Computed values

r2SCAN-D4//ωB97X-D3(BJ) run on the gas-phase ion-pair formation e⁻ + SiCl3(NH2) → SiCl2(NH2)⁺ + Cl⁻ + e⁻ (remark: not checked against measurements) finished: 0 K thermochemical limit for the reaction = 8.15 eV
ωB97M-V//ωB97X-D3(BJ) run on gas-phase dissociative electron attachment e⁻ + Ga(allyl) → Ga⁻ + allyl (remark: not checked against measurements; an atom's spin-orbit lowering may be too small) finished: 0 K thermochemical limit for the reaction = 2.07 eV
PBE0-D3(BJ)//ωB97X-D3(BJ) run on dissociative ionization of gaseous CuCl(CO) by electron impact to give CuCl + CO⁺ + 2 e⁻ (remark: not checked against measurements) finished: 0 K thermochemical limit for the reaction = 15.80 eV
PBE0-D3(BJ)//ωB97X-D3(BJ) run on dissociative electron ionisation of an isolated SiBr2I2 molecule giving neutral SiBr2I, I⁺ and 2 outgoing electrons (remark: not checked against measurements) finished: 0 K thermochemical limit for the reaction = 13.23 eV
B2GP-PLYP-D3(BJ)//ωB97X-D3(BJ) run on gas-phase dissociative electron attachment e⁻ + GaMe2(SiCl3) → GaMe(SiCl3)⁻ + CH3 (remark: not checked against measurements) finished: 0 K thermochemical limit for the reaction = 0.87 eV
PBE0-D3(BJ)//ωB97X-D3(BJ) run on gas-phase dissociative ionization e⁻ + AsMe2(NHMe) → AsMe2⁺ + NHMe + 2 e⁻ (remark: not checked against measurements) finished: 0 K thermochemical limit for the reaction = 10.42 eV
CCSD(T)//ωB97X-D3(BJ) run on gas-phase dissociative electron attachment e⁻ + AuMe(N2) → Au(N2)⁻ + CH3 (remark: not checked against measurements) finished: 0 K thermochemical limit for the reaction = 0.89 eV
CCSD(T)//ωB97X-D3(BJ) run on gas-phase dissociative electron attachment e⁻ + PCl2(NEtMe) → PCl2 + NEtMe⁻ (remark: not checked against measurements) finished: 0 K thermochemical limit for the reaction = 2.52 eV
ωB97M-V//ωB97X-D3(BJ) run on gas-phase dissociative ionization e⁻ + Ga(vinyl)2 → Ga(vinyl) + C2H3⁺ + 2 e⁻ (remark: not checked against measurements) finished: 0 K thermochemical limit for the reaction = 10.15 eV
PBE0-D3(BJ)//ωB97X-D3(BJ) run on gas-phase dissociative ionization e⁻ + Si(OH)(OEt) → Si(OEt)⁺ + OH + 2 e⁻ (remark: not checked against measurements) finished: 0 K thermochemical limit for the reaction = 11.35 eV
B2GP-PLYP-D3(BJ)//ωB97X-D3(BJ) run on gas-phase dissociative electron attachment e⁻ + Hf(SiH3)(OMe)3 → Hf(OMe)3 + SiH3⁻ (remark: not checked against measurements) finished: 0 K thermochemical limit for the reaction = 1.71 eV
ωB97M-V//ωB97X-D3(BJ) run on gas-phase dissociative electron attachment e⁻ + Al(NMe2)3 → Al(NMe2)2 + NMe2⁻ (remark: not checked against measurements) finished: 0 K thermochemical limit for the reaction = 3.61 eV
CCSD(T)//ωB97X-D3(BJ) run on gas-phase electron-impact dissociative ionization e + InFBr2 → InBr2⁺ + F + 2e (remark: not checked against measurements) finished: 0 K thermochemical limit for the reaction = 12.33 eV
r2SCAN-D4//ωB97X-D3(BJ) run on capture of a free electron by vapor-phase GeCl3(NCO) with dissociation to GeCl3⁻ + NCO (remark: not checked against measurements) finished: 0 K thermochemical limit for the reaction = -0.03 eV
r2SCAN-D4//ωB97X-D3(BJ) run on gas-phase dissociative ionization e⁻ + SnCpMe3 → SnMe3 + Cp⁺ + 2 e⁻ (remark: not checked against measurements) finished: 0 K thermochemical limit for the reaction = 10.46 eV
B2GP-PLYP-D3(BJ)//ωB97X-D3(BJ) run on gas-phase ion-pair formation e⁻ + MoO2Cl2(py) → MoO2Cl(py)⁺ + Cl⁻ + e⁻, py: pyridine (remark: not checked against measurements) finished: 0 K thermochemical limit for the reaction = 6.62 eV
B2GP-PLYP-D3(BJ)//ωB97X-D3(BJ) run on e + Pt(CO)2(PF3) → PF3 + Pt(CO)2+ + 2e (dissociative ionization, gas phase) (remark: not checked against measurements) finished: 0 K thermochemical limit for the reaction = 10.26 eV
r2SCAN-D4//ωB97X-D3(BJ) run on gas-phase ion-pair formation e⁻ + Fe(CO)3(CNMe) → Fe(CO)3⁺ + CNMe⁻ (as loosely held pieces) + e⁻, CNMe: methyl isocyanide (remark: not checked against measurements; a ground state's spin is unsure) finished: 0 K thermochemical limit for the reaction = 9.77 eV
r2SCAN-D4//ωB97X-D3(BJ) run on dissociative ionization of gaseous AlBr3(CO) by electron impact to give AlBr3 + CO⁺ + 2 e⁻ (remark: not checked against measurements) finished: 0 K thermochemical limit for the reaction = 14.39 eV
ωB97M-V//ωB97X-D3(BJ) run on gas-phase dissociative electron attachment e⁻ + AlMe3(NHMe2) → AlMe3⁻ + HNMe2 (remark: not checked against measurements) finished: 0 K thermochemical limit for the reaction = 1.36 eV
ωB97M-V//ωB97X-D3(BJ) run on the gas-phase dissociative electron attachment e⁻ + AlMe2(CF3) → AlMe(CF3) + CH3⁻ (remark: not checked against measurements) finished: 0 K thermochemical limit for the reaction = 3.61 eV
ωB97M-V//ωB97X-D3(BJ) run on dissociative ionization of gaseous GaI by electron impact to form Ga⁺ + I + 2 e⁻ (remark: not checked against measurements) finished: 0 K thermochemical limit for the reaction = 9.26 eV
PBE0-D3(BJ)//ωB97X-D3(BJ) run on the gas-phase dissociative electron attachment e⁻ + InCl(NH3) → In(NH3)⁻ (as loosely held pieces) + Cl (remark: not checked against measurements) finished: 0 K thermochemical limit for the reaction = 4.28 eV
ωB97M-V//ωB97X-D3(BJ) run on gas-phase dissociative electron attachment e⁻ + VMe2 → VMe⁻ + CH3 (remark: not checked against measurements) finished: 0 K thermochemical limit for the reaction = 1.81 eV